| compound | space group | case | theory | remark | result |
|---|---|---|---|---|---|
| zinc-blende ZnTe | - | diffusion of interstitial In, 1+ charge state | r²SCAN | The lowest form's or the saddle's largest moves, in the smaller cell and then in HSE06, add up to over 0.8 Å, so HSE06's value is less sure | migration barrier for 3D diffusion 0.89 eV |
| LaBiOSe2 | P4/nmm | - | r2SCAN+rVV10 | - | monolayer thickness t (top to bottom atomic plane) 11.71 Å; layer strain upon isolation from the bulk -0.4 %; center-to-center distance between adjacent layers in the bulk 14.64 Å; minimum interlayer atom–atom distance 3.44 Å |